We ran r2SCAN on HSE06 geometries on the point defect Ir_Si in zinc-blende SiC (3C polytype, charge 0, spin 1/2, about Cs symmetry, nucleus: C with 3 Si at 1.87 to 1.91 Å and 1 Ir at 2.00 Å, 2.0 Å from the atom with the most spin) (remark: probably depends on the cell's size; in a test radical the isotropic part was over 25% off the all-electron value) and found that its isotropic ¹³C hyperfine coupling a is 2.78 MHz and its axial ¹³C hyperfine coupling b (A∥ = a + 2b) is 5.13 MHz.
When the (Hf_Al–Ge_Al) defect complex in wurtzite AlN (charge +1, spin 1/2, about C1 symmetry, nucleus: N with 3 Al at 1.89 to 1.91 Å and 1 Ge at 1.92 Å, 1.92 Å from the atom with the most spin) is calculated with HSE06 (remark: this charge is never the stable one), the principal ¹⁴N hyperfine value (smallest in size) is 34.1 MHz, the principal ¹⁴N hyperfine value (middle in size) is 34.2 MHz, the principal ¹⁴N hyperfine value (largest in size) is 44.4 MHz and the core-polarization part of the isotropic ¹⁴N hyperfine coupling is -2.71 MHz.
We ran r2SCAN on HSE06 geometries on Cd on Ga's site next to Mn on Ga's site in wurtzite GaN (P63mc) (charge 0, spin 3/2, about Cs symmetry, nucleus: Ga with 4 N at 1.93 to 2.00 Å, 3.17 Å from the atom with the most spin) (remark: the isotropic part lacks core polarization; in a test radical the isotropic part was over 25% off the all-electron value) and found that its isotropic ⁶⁹Ga hyperfine coupling a is 18.9 MHz and its axial ⁶⁹Ga hyperfine coupling b (A∥ = a + 2b) is 0.93 MHz.
When the point defect Pd_i in ordered Mg0.5Zn0.5O (#26) (ordered phase of the alloy) is calculated with HSE06 (remark: a lower state may be missing; a further charge may be stable; this method missed its lab check), the highest stable charge is 3 e and the lowest stable charge is 0.00 e.
We ran PBE0-D3(BJ)/SMD//B3LYP-D4 on HF2⁻-mediated Ti–O bond cleavage in the TiF3-OSi(OH)3 cluster model of titanium silicate in aqueous solution (1 M etchant, 3 more waters treated explicitly, bond from the metal to the incoming group forms first) (remark: this method missed its lab check; includes the metal's uptake of water; the metal may hold too few waters; forms with a further bridge, which can be much lower, were left out) and found that its Gibbs energy of the reactant complex relative to the separated reactants (25 °C) is -48.5 kJ/mol, its Gibbs energy of the first transition state relative to the separated reactants (Ti-F forms and H transfer, 25 °C) is -16.0 kJ/mol, its Gibbs energy of the first intermediate relative to the separated reactants (with the bond whole and a new group other than water on the metal, 25 °C) is -64.3 kJ/mol, its Gibbs energy of the second transition state relative to the separated reactants (Ti-F forms, 25 °C) is -37.8 kJ/mol, its Gibbs energy of the second intermediate relative to the separated reactants (with the bond whole and a new group other than water on the metal, 25 °C) is -60.9 kJ/mol and its Gibbs energy of the third intermediate relative to the separated reactants (with the bond whole and a new group other than water on the metal, 25 °C) is -75.9 kJ/mol.
When an added N atom (bonded to 1 Ta at 1.85 Å and 2 Hf at 2.14 to 2.19 Å; 2.1 Å into the amorphous HfO2 from the electrode's outer plane) at N on O's site (2.1 Å into the amorphous HfO2 from the electrode's outer plane) in a stack of amorphous HfO2 between TaN(001) electrodes with 4.8 more O per nm² is calculated with r2SCAN (remark: one small model of the interface; the stack has a lower, rebuilt form; includes a wider rearrangement of the stack), the Bader charge of N (ground state) is -1.57 e and the gain of electrons on the atom with a core hole (in the bands within about 1 eV of the Fermi level) is 0.00.
We ran r2SCAN on Mg on Sc's site next to N on O's site in cubic Sc2O3 (Ia-3) (charge 0, C1 symmetry, atom: the defect's N, with 1 O and 3 Sc as neighbours) and found that its on-site force constant (stiffest axis, with all other atoms held) is 21.4 eV/Å², its on-site force constant (middle axis, with all other atoms held) is 11.1 eV/Å² and its on-site force constant (softest axis, with all other atoms held) is 6.79 eV/Å².
When the band of the wag of CH2 bonded to C and N (mixed with the umbrella of CH3 bonded to C; 2 modes per cell) at the reacting site before the step O-H* + (O)2Hf(NEtMe)2* → (O)3Hf(NEtMe)* + HNEtMe (earlier: Hf(NEtMe)4 binds at O-H and loses NEtMe as HNEtMe, then the grafted group loses NEtMe as HNEtMe to another O-H) on amorphous SiO2 with 4.1 OH per nm² (1.5 nm² cell) is calculated with r2SCAN+rVV10 (remark: not checked against measurements; one small patch, and a learned potential made the glass), the infrared intensity (per cell, field normal to the surface) is 1.3 km/mol.
When the reaction Ru(CH2CHCHCH2)(PhEt)* → Ru(CH2CHCCH2)(PhEt)* + H* on Ru(10-15) precovered with 5.9 O per nm² (1.69 nm² cell, PhEt: ethylbenzene) is calculated with r2SCAN+rVV10//rev-vdW-DF2 (remark: the same calculation in rev-vdW-DF2 missed its lab check on clean surfaces' barriers; the layer rearranges into a higher form than its reference, and a lower one may exist; the search may have missed a lower arrangement of the layer), the activation barrier from the adsorbed reactant is 0.65 eV and the energy of the transition state relative to the gas-phase reactant is -2.67 eV.
When wet-chemical oxidation of the Si-H bond in SiH2(OH)-H with an aqueous H2O2 solution (3 addl. explicit H2O, 1 M etchant, alt. path (not lowest found), stepwise oxidation) is calculated with r2SCAN-D4/SMD//B3LYP-D4 (remark: this method missed its lab check), the Gibbs energy barrier at 25 °C (largest rise from the reactants or any minimum reached first) is 70.5 kJ/mol.
We ran HSE06 on r2SCAN geometries on an In atom (bonded to 6 O; to 5 O without the defect; 3.93 Å from the defect) at interstitial H (charge -1; as H on metal; nearest metals In at 1.8 Å, In at 2.0 Å, Ga at 2.7 Å, In at 3.5 Å and In at 3.6 Å) in amorphous In-Ga oxide (In:Ga = 2:1) (remark: such values missed their lab check, which had only other elements; a learned potential made the glass; usually not the lowest form at this charge; includes a lasting rearrangement of the glass) and found that its quadrupole coupling C_Q of ¹¹⁵In is 96 MHz.
We ran r2SCAN on an O atom (bonded to 3 Ga; 3.15 Å from the defect) at an O vacancy with one H 4.3 Å away (charge +1; as H on metal; the missing O was bonded to 3 Ga and 1 Zn; the metals nearest to the vacant site are Ga at 2.1 Å, Zn at 2.2 Å, Ga at 2.4 Å, Ga at 2.5 Å and Ga at 3.1 Å) in amorphous InGaZnO4 of low density (5.53 g/cm³) (remark: such values missed their lab check; a learned potential made the glass; the structure isn't a minimum in HSE06) and found that its quadrupole coupling C_Q of ¹⁷O is 5.48 MHz and its field-gradient asymmetry η is 0.21.